Calculated properties

Formula & Space group & System & Theory & Remark & Result \\
\hline
Au4 Hf1 & #69 & - & DFT-r2SCAN & - & a-axis length 5.026 Å; unit cell dimension b 5.028 Å; lattice constant c 14.38 Å; ρ 17.67 g/cm³; mean nearest-neighbour distance 2.856 Å; mean bond length at the Au site for 10-fold coordination 2.893 Å \\
Fe3 Mn2 Ni2 Pd3 & #99 & - & DFT-PBEsol & not the ground state & a-axis length 2.683 Å; lattice constant c 17.61 Å; ρ 9.356 g/cm³; mean nearest-neighbour distance 2.569 Å; smallest interatomic separation 2.471 Å \\
Al1 Cr1 N2 Ti4 & #187 & - & DFT-r2SCAN & - & a-axis length 2.966 Å; lattice constant c 13.64 Å; ρ 4.768 g/cm³; mean nearest-neighbour distance 2.260 Å; smallest interatomic separation 2.070 Å \\
C2 P1 Sn1 Ti4 & #187 & - & DFT-r2SCAN & - & a-axis length 3.178 Å; lattice constant c 12.58 Å \\
akimotoite (MgSiO$_3$) & #148 & Be$_{\mathrm{Si}}$, 1 in 14 & DFT-HSE06 & - & a-axis length 4.730 Å; lattice constant c 13.59 Å; average nearest-neighbor distance at the 6-coordinate dopant site 2.069 Å; relative change in mean atomic volume 0.450 % \\
Ag1 Au4 Ba2 Zn3 & #21 & Sr$_{\mathrm{Ba}}$, 1 in 6 & DFT-r2SCAN & - & a-axis length 6.644 Å; unit cell dimension b 6.711 Å; lattice constant c 10.28 Å; average nearest-neighbor distance at the 18-coordinate dopant site 3.542 Å; relative change in mean atomic volume -0.994 % \\
Bi1 Ca4 I1 Te2 & #139 & - & DFT-PBEsol & - & a-axis length 6.332 Å; lattice constant c 12.82 Å \\
Ga6 P1 Sb5 & #6 & Ge$_{\mathrm{Ga}}$ (site 2 of 6), 1 in 12 & DFT-r2SCAN & - & a-axis length 7.359 Å; unit cell dimension b 4.322 Å; lattice constant c 10.36 Å; average nearest-neighbor distance at the 4-coordinate dopant site 2.639 Å; relative change in mean atomic volume 0.684 % \\